Calculated properties

Calculations on Ta_Th in SrThBr6 in Pmma, No. 51 with r2SCAN+rVV10 with HSE06 band edges yield an unpaired-electron count n_unp at a net charge of +1 of 0.00, an unpaired-electron count n_unp at a net charge of 0 of 1 and an unpaired-electron count n_unp at a net charge of -1 of 2.